DFT (r2SCAN) run on Sc3Nb2WC6 [C2/m] finished: average interband dielectric loss factor ε″ over the 800–2500 nm band = 14
r²SCAN+rVV10 run on Ba₂RuRhSi₂ [P-4m2, #115] finished: average interband dielectric loss factor ε″ over the 800–2500 nm band = 17
DFT (r2SCAN) run on Zr₃ZnIn [P2₁/m, #11] finished: average interband dielectric loss factor ε″ over the 800–2500 nm band = 39
DFT (r2SCAN) run on BaMg₂Ag₂Sn₂ [R-3m, #166] finished: average interband dielectric loss factor ε″ over the 800–2500 nm band = 9.2
DFT (r2SCAN) run on LiY3Rh2 [P-3m1] finished: average interband dielectric loss factor ε″ over the 800–2500 nm band = 32
DFT (r2SCAN) run on Fe₃Co₄Ge [P4/mmm, #123] finished: average interband dielectric loss factor ε″ over the 800–2500 nm band = 20
r²SCAN+rVV10 run on Fr₂TlAuCl₆ [Fm-3m, #225] finished: average interband dielectric loss factor ε″ over the 800–2500 nm band = 8.1
r²SCAN+rVV10 run on Sn₄SbTe₇ [P-3m1, #164] finished: average interband dielectric loss factor ε″ over the 800–2500 nm band = 18